Relaxed structures from a DFT study of Zr on Al's site near the interface of amorphous ZrO2 on amorphous Al2O3

They can include metastable forms and reference structures, such as a clean host or a free molecule. Learned potentials proposed many of the starting structures, and made any amorphous part.

A periodic cell (Al51O158Zr41, charge +1), relaxed in r2SCAN:
250
Lattice="11 0 0 0 11 0 0 0 23.5601" pbc="T T T"
O 7.197 7.512 0.008
Al 3.272 7.112 0.109
O 0.702 4.487 0.157
Zr 0.014 6.532 0.188
Zr 4.631 2.178 0.417
Zr 1.155 9.442 0.402
O 2.352 0.129 0.596
O 9.604 3.129 0.567
O 3.682 5.383 0.588
Zr 8.161 1.789 0.859
O 10.137 8.286 1.077
Zr 8.119 8.995 1.087
Zr 4.533 9.924 1.075
O 1.701 7.531 1.279
O 4.422 7.72 1.416
O 8.667 10.943 1.426
O 7.402 5.242 1.474
O 0.863 1.917 1.665
O 6.361 9.809 1.802
Zr 5.277 5.691 1.912
O 4.375 1.023 2.008
O 5.004 3.619 1.978
O 10.212 5.854 2.11
Zr 0.026 3.782 2.169
O 0.798 9.798 2.409
O 6.983 1.597 2.609
O 3.362 9.831 2.726
Zr 2.11 0.574 2.768
O 1.639 4.328 3.069
Zr 10.652 8.059 3.084
O 8.536 8.952 3.142
Zr 8.295 5.387 3.316
O 6.648 6.751 3.344
Zr 2.981 7.91 3.285
O 3.943 6.125 3.419
O 9.479 3.627 3.539
Zr 7.433 10.772 3.536
Zr 5.194 2.347 3.593
O 1.247 7.061 3.933
O 3.313 1.576 4.119
O 6.937 3.957 4.14
O 9.107 0.78 4.161
O 9.38 6.944 4.382
O 0.992 0.753 4.461
O 6.017 9.554 4.465
Zr 2.655 4.978 4.638
O 4.405 3.887 4.678
Zr 7.443 7.939 4.863
Zr 8.36 2.538 4.979
O 10.873 8.97 4.983
O 6.503 1.431 5.126
O 3.417 8.36 5.198
Zr 10.407 10.865 5.502
O 1.793 3.396 5.647
O 8.408 9.765 5.587
O 7.493 5.993 5.687
Zr 2.348 1.417 5.979
Zr 5.819 4.749 5.955
Zr 10.887 7.152 6.072
O 1.582 5.918 6.176
Zr 4.769 9.45 6.167
O 4.161 0.422 6.295
O 10.023 1.991 6.258
O 10.176 5.179 6.282
O 4.135 5.882 6.451
O 7.675 3.483 6.664
O 6.511 8.324 6.665
O 1.309 10.873 6.768
O 4.841 3.258 7.168
Zr 0.72 4.141 7.222
Zr 5.756 1.437 7.433
Zr 8.468 5.265 7.514
O 1.09 8.099 7.452
O 9.925 10.47 7.547
O 7.781 0.833 7.642
O 9.352 7.352 7.61
Zr 7.814 9.725 7.554
Zr 2.869 6.916 7.669
O 1.552 2.335 7.91
O 5.825 10.373 7.938
O 6.407 5.315 7.951
O 3.749 8.757 7.983
Zr 9.554 1.634 8.234
O 9.984 3.757 8.411
Zr 0.748 9.889 8.441
O 1.511 5.487 8.558
O 3.995 1.038 8.896
Zr 5.064 4.257 8.997
O 6.176 2.465 9.201
O 4.069 6.095 9.421
O 10.995 0.75 9.503
O 8.586 5.613 9.542
O 8.407 9.321 9.47
Zr 4.306 10.075 9.548
Zr 2.231 1.804 9.776
O 3.185 3.676 9.762
O 2.191 10.448 9.826
Zr 9.477 7.466 9.88
O 0.063 8.739 10.033
O 8.917 2.195 10.094
O 5.775 8.525 10.163
O 2.284 7.432 10.336
Zr 2.099 5.36 10.504
O 0.789 3.733 10.626
Zr 9.576 4.078 10.596
O 5.811 10.982 10.71
O 5.566 4.104 11.037
Zr 5.594 1.934 11.072
O 10.658 6.093 11.072
Zr 4.464 7.299 11.09
Zr 7.291 9.64 11.149
Zr 10.157 0.862 11.433
O 3.676 1.649 11.442
O 8.451 7.843 11.546
O 3.679 9.152 11.493
Zr 1.545 8.985 11.568
O 1.251 1.465 11.737
O 8.188 0.389 11.899
O 8.219 4.502 12.125
O 10.123 2.742 12.247
O 3.259 5.928 12.245
O 6.159 6.611 12.221
Al 0.829 3.19 12.349
Al 6.496 4.871 12.257
O 10.895 10.113 12.284
Al 2.7 1.268 12.885
O 6.44 2.178 12.899
Al 10.771 6.305 12.851
O 1.128 7.48 13.036
Al 7.588 7.366 13.095
O 7.072 9.124 13.133
O 0.641 4.792 13.194
O 2.076 10.505 13.322
Al 8.092 1.413 13.461
O 2.167 2.909 13.534
O 9.111 6.341 13.668
O 4.188 0.723 13.828
O 9.772 0.766 13.839
Al 2.727 6.624 13.827
O 6.59 4.682 14.024
Al 0.27 10.693 14.031
Al 8.384 4.596 14.104
O 3.525 8.214 14.167
Al 3.55 10.047 14.296
Al 5.597 1.594 14.366
O 8.612 2.868 14.441
O 7.022 0.545 14.671
Al 6.938 9.783 14.749
Al 1.477 4.052 14.82
O 4.362 5.967 14.819
O 6.814 7.341 14.896
O 0.786 1.196 15.079
Al 10.156 2.12 15.093
Al 4.983 7.628 15.143
O 1.899 5.794 15.231
O 5.231 9.581 15.188
Al 5.415 4.686 15.316
O 10.802 9.635 15.367
O 5.196 2.889 15.525
O 10.793 3.818 15.48
O 8.207 9.22 15.84
O 2.912 10.713 15.849
O 8.397 5.231 15.954
Al 8.211 7.331 16.095
Al 2.123 1.294 16.209
O 2.33 3.143 16.169
O 9.99 7.082 16.357
O 9.547 1.201 16.495
Al 10.18 5.154 16.589
Al 0.085 8.447 16.634
Al 9.332 10.402 16.572
O 4.606 7.833 16.887
Al 2.096 6.138 16.972
O 5.875 4.926 17.066
O 5.319 0.746 17.239
Zr 4.38 10.073 17.167
Al 5.483 2.448 17.262
O 1.647 7.854 17.322
O 7.212 2.808 17.511
Al 7.657 4.598 17.493
O 0.619 5.458 17.554
Al 8.45 1.598 17.789
O 7.475 7.219 17.756
O 10.412 9.678 17.797
O 2.511 1.452 17.92
Al 2.539 3.321 17.948
O 3.199 5.197 17.969
O 8.087 10.886 17.958
O 9.514 4.296 18.06
Al 5.796 7.677 18.148
O 4.372 3.144 18.519
O 2.812 9.991 18.48
Al 4.885 4.966 18.609
O 5.759 9.369 18.595
Al 2.033 8.521 18.942
O 1.175 3.534 19.114
Al 0.115 5.042 19.245
O 7.587 5.068 19.224
O 9.077 2.066 19.336
Al 7.223 10.085 19.256
O 5.291 6.556 19.367
Al 10.68 10.358 19.42
Al 2.628 0.471 19.509
Al 8.086 6.85 19.535
O 9.814 6.617 19.67
O 0.817 0.633 19.764
Al 8.791 3.823 19.769
O 0.59 8.92 19.872
O 7.897 8.658 20.017
O 1.177 6.229 20.133
O 3.044 7.901 20.202
O 6.768 0.418 20.391
Al 0.943 2.331 20.403
O 5.302 4.375 20.407
O 2.707 1.983 20.481
O 9.43 10.818 20.545
Al 3.943 3.18 20.624
Al 10.989 7.468 20.643
O 10.278 4.146 20.722
Al 8.281 1.335 20.778
O 3.782 10.606 20.756
Al 2.699 6.29 21.042
O 7.828 3.09 21.1
Al 5.654 5.994 21.165
O 7.293 6.702 21.209
O 2.963 4.5 21.37
Al 3.997 8.838 21.399
Al 5.317 0.203 21.47
O 5.042 2.188 21.625
O 5.71 9.273 21.705
Al 7.284 8.415 21.779
Al 6.351 3.418 21.894
O 4.31 6.905 21.95
O 0.431 2.398 22.127
O 0.02 8.006 22.319
Al 9.586 10.68 22.297
O 8.594 1.103 22.519
Al 10.31 3.828 22.572
O 6.224 5.016 22.648
O 8.476 9.409 22.648
O 1.927 6.328 22.67
O 9.394 5.487 22.9
O 0.137 10.935 23.036
Al 2.458 4.515 23.137
O 3.125 8.897 23.052
O 5.129 0.284 23.239
Al 7.675 5.817 23.317
O 2.756 2.745 23.444
Al 1.278 1.5 23.493
O 6.585 2.645 23.53

A periodic cell (Al51O158Zr41, net moment 1 μB), relaxed in r2SCAN:
250
Lattice="11 0 0 0 11 0 0 0 23.5601" pbc="T T T"
O 0.711 4.483 0.134
Al 3.282 7.113 0.11
Zr 0.033 6.543 0.175
Zr 4.64 2.168 0.433
Zr 1.17 9.442 0.434
O 2.368 0.136 0.607
O 9.618 3.105 0.561
O 3.693 5.387 0.586
Zr 8.187 1.746 0.88
O 10.227 8.364 1.032
Zr 8.123 8.874 1.144
Zr 4.556 9.907 1.085
O 1.744 7.52 1.265
O 7.36 5.227 1.431
O 4.44 7.721 1.405
O 8.664 10.915 1.47
O 0.873 1.911 1.662
O 6.373 9.795 1.805
Zr 5.27 5.714 1.94
O 4.406 1.024 2.025
O 4.994 3.628 1.973
O 10.276 5.844 2.088
Zr 0.032 3.78 2.158
O 0.852 9.783 2.437
O 7.008 1.64 2.633
O 3.39 9.838 2.739
Zr 2.121 0.574 2.774
O 1.659 4.309 3.057
Zr 10.553 8.047 3.074
Zr 8.348 5.468 3.2
O 8.555 9.041 3.216
O 6.642 6.784 3.343
Zr 2.907 7.938 3.289
O 3.903 6.172 3.423
O 9.481 3.654 3.509
Zr 7.436 10.789 3.52
Zr 5.199 2.382 3.6
O 1.199 7.05 3.956
O 3.317 1.595 4.124
O 6.935 4.022 4.138
O 9.086 0.816 4.202
O 9.36 6.953 4.422
O 0.988 0.766 4.46
O 6.011 9.589 4.481
Zr 2.638 4.996 4.622
O 4.399 3.929 4.672
Zr 7.429 7.959 4.881
Zr 8.351 2.603 4.958
O 10.869 8.988 4.995
O 6.474 1.504 5.161
O 3.383 8.393 5.205
Zr 10.396 10.873 5.503
O 1.776 3.412 5.641
O 8.406 9.774 5.628
O 7.45 6.065 5.767
Zr 2.336 1.44 5.972
Zr 5.831 4.772 5.952
Zr 10.908 7.169 6.053
O 1.59 5.926 6.186
Zr 4.75 9.472 6.163
O 4.144 0.445 6.312
O 10.034 2.041 6.267
O 10.173 5.201 6.291
O 4.149 5.913 6.47
O 7.672 3.525 6.659
O 6.485 8.365 6.683
O 1.306 10.892 6.772
O 4.825 3.279 7.165
Zr 0.708 4.153 7.216
Zr 5.758 1.465 7.404
Zr 8.46 5.308 7.522
O 1.091 8.112 7.455
O 7.78 0.858 7.636
O 9.357 7.368 7.638
Zr 7.8 9.751 7.567
O 9.925 10.498 7.559
Zr 2.873 6.927 7.671
O 1.564 2.355 7.912
O 6.406 5.32 7.987
O 3.744 8.774 7.993
O 5.814 10.411 7.95
Zr 9.555 1.653 8.221
O 9.984 3.776 8.426
Zr 0.748 9.902 8.433
O 1.506 5.496 8.563
O 3.998 1.065 8.932
Zr 5.052 4.269 8.988
O 6.176 2.481 9.188
O 4.057 6.107 9.426
O 0.007 0.776 9.502
O 8.411 9.339 9.482
Zr 4.305 10.092 9.548
O 8.584 5.627 9.559
Zr 2.219 1.814 9.78
O 3.175 3.686 9.784
O 2.189 10.455 9.831
Zr 9.482 7.479 9.874
O 0.066 8.754 10.035
O 8.915 2.199 10.094
O 5.771 8.531 10.163
O 2.28 7.441 10.352
Zr 2.086 5.365 10.504
O 0.78 3.732 10.633
Zr 9.573 4.082 10.589
O 5.806 10.986 10.732
Zr 5.568 1.943 11.044
O 5.56 4.112 11.034
O 10.668 6.099 11.07
Zr 4.455 7.308 11.09
Zr 7.288 9.64 11.152
Zr 10.155 0.864 11.421
O 3.658 1.657 11.456
O 8.451 7.845 11.547
O 3.678 9.162 11.503
Zr 1.544 8.994 11.564
O 1.237 1.462 11.749
O 8.194 0.382 11.898
O 8.215 4.507 12.127
Al 6.492 4.875 12.249
O 3.255 5.929 12.247
O 6.154 6.615 12.222
O 10.111 2.739 12.251
O 10.887 10.112 12.285
Al 0.816 3.189 12.353
Al 10.769 6.308 12.848
Al 2.687 1.266 12.891
O 6.433 2.168 12.876
O 1.124 7.481 13.045
Al 7.588 7.365 13.09
O 7.074 9.121 13.137
O 0.63 4.791 13.197
O 2.068 10.5 13.324
Al 8.088 1.412 13.448
O 2.156 2.909 13.537
O 9.11 6.342 13.669
O 4.175 0.721 13.835
O 9.762 0.76 13.845
Al 2.717 6.622 13.823
O 6.588 4.679 14.017
Al 0.259 10.686 14.027
Al 8.381 4.591 14.093
O 3.521 8.207 14.168
Al 5.593 1.592 14.344
Al 3.545 10.039 14.291
O 8.603 2.864 14.439
O 7.016 0.545 14.659
Al 6.937 9.785 14.747
Al 1.472 4.044 14.821
O 4.36 5.961 14.82
O 6.813 7.331 14.894
O 0.78 1.185 15.077
Al 10.147 2.11 15.091
Al 4.984 7.62 15.136
O 1.897 5.783 15.229
O 5.23 9.574 15.178
Al 5.418 4.681 15.31
O 10.797 9.627 15.367
O 5.202 2.884 15.508
O 10.789 3.805 15.477
O 8.202 9.214 15.84
O 2.906 10.694 15.848
O 8.398 5.222 15.951
Al 8.211 7.32 16.089
Al 2.119 1.277 16.205
O 2.325 3.127 16.165
O 9.991 7.074 16.352
O 9.541 1.19 16.496
Al 10.175 5.14 16.585
Al 0.085 8.439 16.633
Al 9.331 10.392 16.575
O 4.613 7.827 16.881
Al 2.091 6.124 16.969
O 5.883 4.919 17.056
O 5.329 0.729 17.213
Al 5.488 2.43 17.24
Zr 4.385 10.06 17.16
O 1.649 7.841 17.313
O 7.214 2.791 17.512
Al 7.659 4.582 17.491
O 0.614 5.442 17.547
Al 8.453 1.583 17.797
O 7.484 7.207 17.752
O 10.414 9.67 17.798
O 2.509 1.431 17.914
Al 2.549 3.299 17.942
O 9.511 4.266 18.049
O 3.196 5.188 17.961
O 8.092 10.87 17.967
Al 5.805 7.667 18.14
O 4.373 3.127 18.469
O 2.819 9.976 18.474
Al 4.88 4.948 18.594
O 5.768 9.36 18.586
Al 2.042 8.506 18.933
O 1.177 3.515 19.104
Al 0.121 5.022 19.239
O 7.596 5.048 19.225
O 9.095 2.037 19.341
O 5.302 6.542 19.349
Al 7.228 10.066 19.265
Al 10.686 10.34 19.43
Al 2.636 0.456 19.506
Al 8.091 6.834 19.535
O 9.821 6.593 19.64
O 0.826 0.615 19.766
Al 8.798 3.799 19.767
O 0.598 8.898 19.855
O 7.902 8.638 20.022
O 1.189 6.21 20.115
O 3.053 7.889 20.192
O 6.78 0.404 20.395
Al 0.949 2.317 20.401
O 5.279 4.36 20.361
O 2.717 1.977 20.466
Al 3.943 3.174 20.647
Al 10.991 7.442 20.616
O 9.442 10.781 20.569
O 10.284 4.134 20.715
O 3.79 10.598 20.746
Al 8.307 1.3 20.791
Al 2.708 6.281 21.039
O 7.843 3.056 21.098
Al 5.659 5.963 21.14
O 7.299 6.682 21.205
O 2.961 4.49 21.375
Al 4.003 8.824 21.396
Al 5.325 0.184 21.474
O 5.051 2.177 21.624
O 5.716 9.265 21.685
Al 7.281 8.394 21.798
Al 6.379 3.366 21.916
O 4.324 6.888 21.93
O 0.439 2.385 22.121
O 10.994 7.971 22.279
Al 9.583 10.627 22.333
O 8.601 1.065 22.531
Al 10.319 3.822 22.575
O 6.228 4.973 22.601
O 1.938 6.331 22.661
O 8.467 9.365 22.688
O 9.392 5.473 22.903
O 3.139 8.892 23.04
O 0.147 10.919 23.039
Al 2.469 4.513 23.143
O 5.125 0.271 23.237
Al 7.66 5.799 23.285
O 2.768 2.74 23.44
Al 1.286 1.491 23.495
O 6.6 2.607 23.543
O 7.149 7.482 23.548

A periodic cell (Al51O158Zr41, charge +1), relaxed in HSE06:
250
Lattice="11 0 0 0 11 0 0 0 23.5601" pbc="T T T"
Al 3.268 7.121 0.133
O 0.7 4.496 0.182
Zr 0.007 6.537 0.202
Zr 4.635 2.166 0.427
Zr 1.147 9.453 0.425
O 2.333 0.135 0.615
O 9.607 3.117 0.582
O 3.689 5.395 0.61
Zr 8.161 1.788 0.857
O 10.124 8.283 1.087
Zr 8.116 9.008 1.074
Zr 4.526 9.927 1.099
O 1.685 7.55 1.29
O 8.648 10.948 1.423
O 7.372 5.271 1.482
O 4.41 7.718 1.451
O 0.874 1.938 1.689
O 6.357 9.803 1.793
O 4.373 1.013 2.014
O 4.995 3.61 1.991
Zr 5.255 5.681 1.952
O 10.201 5.846 2.107
Zr 0.025 3.801 2.185
O 0.767 9.821 2.403
O 6.977 1.593 2.603
O 3.328 9.822 2.721
Zr 2.1 0.576 2.775
O 1.605 4.341 3.13
Zr 10.63 8.093 3.095
O 8.517 8.956 3.133
Zr 8.293 5.395 3.308
Zr 2.97 7.907 3.3
O 3.913 6.116 3.433
O 6.639 6.737 3.377
O 9.469 3.64 3.535
Zr 7.436 10.774 3.528
Zr 5.196 2.335 3.597
O 1.22 7.125 3.947
O 3.31 1.569 4.123
O 6.952 3.97 4.141
O 9.098 0.784 4.15
O 9.371 6.949 4.371
O 0.994 0.741 4.466
O 6.029 9.569 4.466
O 4.438 3.877 4.69
Zr 2.691 4.939 4.666
Zr 7.449 7.946 4.86
Zr 8.354 2.54 4.964
O 10.838 8.981 4.992
O 6.506 1.447 5.114
O 3.454 8.365 5.189
Zr 10.388 10.878 5.503
O 8.4 9.786 5.582
O 1.821 3.382 5.684
O 7.505 6.013 5.706
Zr 2.338 1.397 5.974
Zr 5.862 4.74 5.966
Zr 10.925 7.157 6.06
O 1.62 5.92 6.163
Zr 4.786 9.456 6.166
O 4.148 0.42 6.314
O 9.995 1.957 6.252
O 10.229 5.191 6.293
O 4.162 5.861 6.466
O 7.721 3.516 6.633
O 6.527 8.347 6.652
O 1.279 10.88 6.769
O 4.892 3.262 7.177
Zr 0.752 4.147 7.24
O 1.122 8.102 7.433
Zr 5.739 1.429 7.469
Zr 8.509 5.28 7.493
Zr 7.813 9.752 7.543
O 9.908 10.475 7.544
O 9.402 7.332 7.606
O 7.767 0.847 7.666
Zr 2.897 6.912 7.652
O 1.561 2.324 7.921
O 5.824 10.369 7.932
O 6.444 5.298 7.953
O 3.783 8.738 7.973
Zr 9.558 1.632 8.233
O 10.018 3.747 8.398
Zr 0.732 9.888 8.433
O 1.56 5.487 8.546
O 4.021 1.032 8.921
Zr 5.101 4.265 8.996
O 6.175 2.463 9.209
O 4.091 6.088 9.438
O 8.379 9.284 9.444
O 10.979 0.727 9.497
O 8.621 5.607 9.516
Zr 4.312 10.059 9.544
O 3.219 3.662 9.743
Zr 2.255 1.802 9.773
O 2.194 10.439 9.784
Zr 9.477 7.459 9.873
O 0.07 8.723 10.017
O 8.95 2.208 10.085
O 5.758 8.533 10.179
O 2.297 7.413 10.346
Zr 2.154 5.348 10.483
O 0.823 3.762 10.629
Zr 9.598 4.087 10.588
O 5.815 10.978 10.704
O 5.58 4.091 11.031
Zr 5.576 1.926 11.062
O 10.636 6.094 11.073
Zr 4.457 7.306 11.099
Zr 7.294 9.636 11.137
Zr 10.172 0.875 11.426
O 3.671 1.651 11.446
O 8.447 7.848 11.529
O 3.658 9.153 11.47
Zr 1.542 8.973 11.553
O 1.259 1.475 11.711
O 8.212 0.372 11.874
O 8.23 4.503 12.102
O 10.141 2.755 12.22
Al 6.511 4.87 12.239
O 3.265 5.924 12.24
O 6.159 6.607 12.203
Al 0.84 3.202 12.344
O 10.915 10.123 12.266
Al 10.775 6.3 12.843
Al 2.692 1.265 12.885
O 6.439 2.152 12.875
O 1.13 7.479 13.02
Al 7.59 7.362 13.077
O 7.072 9.12 13.112
O 0.643 4.793 13.205
O 2.075 10.508 13.322
Al 8.093 1.399 13.439
O 2.151 2.899 13.539
O 9.111 6.338 13.657
O 4.181 0.724 13.828
O 9.786 0.776 13.81
Al 2.728 6.618 13.824
O 6.6 4.685 14.005
Al 0.269 10.691 14.026
Al 8.391 4.594 14.087
O 3.526 8.213 14.155
Al 3.545 10.05 14.298
Al 5.602 1.582 14.352
O 8.615 2.863 14.409
O 7.025 0.528 14.643
Al 6.936 9.764 14.734
Al 1.466 4.046 14.827
O 4.372 5.971 14.808
O 6.816 7.356 14.884
O 0.774 1.185 15.089
Al 10.15 2.115 15.082
Al 4.981 7.631 15.136
O 1.905 5.788 15.235
O 5.227 9.583 15.178
Al 5.427 4.689 15.3
O 10.792 9.634 15.363
O 5.21 2.892 15.498
O 10.781 3.815 15.482
O 8.201 9.22 15.839
O 2.913 10.709 15.854
O 8.394 5.23 15.951
Al 8.208 7.331 16.091
Al 2.115 1.288 16.212
O 2.317 3.133 16.173
O 9.983 7.086 16.357
O 9.519 1.198 16.477
Al 10.167 5.15 16.594
Al 0.075 8.452 16.637
Al 9.323 10.403 16.57
O 4.612 7.846 16.877
Al 2.076 6.132 16.978
O 5.87 4.928 17.052
O 5.307 0.748 17.209
Al 5.478 2.451 17.236
Zr 4.386 10.074 17.159
O 1.633 7.851 17.332
O 7.205 2.81 17.5
Al 7.647 4.601 17.492
O 0.601 5.456 17.564
Al 8.438 1.599 17.782
O 7.473 7.212 17.753
O 10.416 9.696 17.793
O 2.496 1.446 17.923
Al 2.538 3.313 17.951
O 3.182 5.194 17.966
O 8.084 10.888 17.963
O 9.499 4.296 18.063
Al 5.795 7.674 18.141
O 4.371 3.146 18.48
O 2.827 9.985 18.483
Al 4.867 4.959 18.594
O 5.763 9.37 18.578
Al 2.028 8.527 18.949
O 1.173 3.534 19.123
O 7.576 5.065 19.225
O 9.061 2.063 19.328
Al 0.107 5.037 19.258
Al 7.218 10.084 19.256
O 5.276 6.552 19.351
Al 10.678 10.363 19.423
Al 2.628 0.469 19.508
Al 8.081 6.847 19.533
O 9.807 6.606 19.686
O 0.822 0.629 19.781
Al 8.78 3.818 19.766
O 0.574 8.914 19.867
O 7.9 8.662 20.013
O 1.166 6.218 20.157
O 3.018 7.906 20.227
O 6.759 0.41 20.401
Al 0.949 2.332 20.413
O 5.267 4.378 20.396
O 2.714 1.988 20.47
O 9.432 10.827 20.549
Al 3.926 3.193 20.666
O 10.266 4.126 20.731
Al 10.983 7.463 20.651
Al 8.272 1.332 20.773
O 3.774 10.603 20.766
O 7.806 3.078 21.086
Al 5.646 5.992 21.149
Al 2.687 6.294 21.069
O 7.273 6.715 21.191
O 2.947 4.504 21.405
Al 3.988 8.835 21.415
Al 5.31 0.183 21.48
O 5.028 2.201 21.658
O 5.705 9.271 21.701
Al 7.284 8.419 21.772
Al 6.351 3.411 21.906
O 4.303 6.903 21.951
O 0.449 2.406 22.143
O 0.011 7.99 22.329
Al 9.584 10.694 22.3
O 8.596 1.119 22.518
Al 10.312 3.827 22.588
O 6.239 5.015 22.625
O 8.464 9.431 22.645
O 1.925 6.333 22.701
O 9.394 5.482 22.917
O 3.133 8.903 23.08
O 0.13 10.932 23.051
O 5.103 0.275 23.247
Al 2.458 4.522 23.167
Al 7.671 5.82 23.323
Al 1.277 1.514 23.518
O 6.582 2.639 23.543
O 2.769 2.752 23.471
O 7.222 7.523 23.551
